Computed values

film of Au2Bi on SiGe(001)
functional: r2SCAN
specific interface energy γ_i: 0.35 J/m²

Nb2Co2Zn in P4/mbm
functional: r2SCAN + spin-orbit coupling
magnetocrystalline anisotropy constant: 0.21 MJ/m³
E_MCA: 0.046 meV per magnetic atom

Mg(ClO4)2 in P21/c
functional: r2SCAN
O rms displacement from equilibrium along a, ⟨u_a²⟩^(1/2), at 298 K: 0.140 Å
b-axis RMS displacement of O at 298 K: 0.138 Å
O c-axis RMS displacement at 298 K: 0.135 Å

BaAu2GaGe in I-4m2
functional: r2SCAN
principal component of the electric field gradient at the gold site: -7.70 ×10²¹ V/m²
η of the EFG at Au: 0.46

filled skutterudite Os4ThAs12, T = 600 K
functional: r2SCAN
median mean free path of heat carriers: 15 nm
median v_g of heat-carrying phonons: 2.6 km/s
median lifetime of heat-carrying phonons: 6.0 ps

CoIr5Ga4 in P4/mmm
functional: r2SCAN
occupation n_4p per Ga atom: 2.2
Ga 4p-band center vs. E_F (occupied states): -5.44 eV

La4Ti3O12 in R-3
functional: r2SCAN
a-axis CTE at 300 K: 6.7 ppm/°C
b-axis CTE at 300 K: 6.7 ppm/°C
α_c(300 K): 18.0 ppm/°C

tetragonal Co3MoTi4 in No. 123
functional: r2SCAN
C44: 66.1 GPa

HfVSi2O7 in C2
functional: r2SCAN+U
root-mean-square displacement of Hf along one axis at 298 K: 0.057 Å
root-mean-square displacement of V along one axis at 298 K: 0.068 Å
root-mean-square displacement of Si along one axis at 298 K: 0.060 Å
root-mean-square displacement of O along one axis at 298 K: 0.084 Å

NiAuO2 in R-3m, 197Au Mössbauer spectrum
functional: r2SCAN
Au Mössbauer ΔE_Q: -2.87 mm/s
principal component of the electric field gradient at the gold site: -27.0 ×10²¹ V/m²
η of the EFG at Au: 0.00

monoclinic C16H8I2N2O2 in No. 14
functional: r2SCAN+rVV10 shifted to the HSE06 gap
refractive index at a wavelength of 589 nm: 1.30

cubic SnNiCoHf in No. 216
functional: r2SCAN + spin-orbit coupling
magnetocrystalline anisotropy constant: -0.11 MJ/m³
E_MCA: -0.041 meV per magnetic atom

monoclinic HfLi2O3 in No. 15, Hf-on-Li antisite, crystallographic site 4e at (0, 0.24, 0.25), synthesis conditions most favoring the defect
functional: r2SCAN with HSE06 band edges
remark: further charges may be stable
defect formation enthalpy with the Fermi energy at midgap: -3.20 eV

monoclinic Ta3LiO8 in No. 15, substitutional W on the Ta site, Wyckoff position 4e at (0, 0.67, 0.25)
functional: r2SCAN with HSE06 band edges
ZPL energy for hole capture by the 0 charge state: 3.80 eV
structural relaxation energy after a defect of charge 0 captures a hole: 0.84 eV
mean phonon energy of the q → q + 1 hole-capture transition with q = 0: 96 meV
photoluminescence peak energy for radiative recombination of a valence-band hole with the defect in charge state 0: 2.96 eV
emission linewidth at 300 K for hole capture by the 0 charge state: 0.69 eV

monoclinic ErCsP2O7 in No. 14, T = 300 K
functional: r2SCAN
median mean free path of heat carriers: 7.3 nm

tetragonal Sr4As2O in No. 139, substitutional Gd on the Sr site, 4c site (0, 0.5, 0), most favorable growth conditions for this defect
functional: r2SCAN+rVV10 with HSE06 band edges
remark: further charges may be stable
defect formation enthalpy with the Fermi energy at midgap: -0.51 eV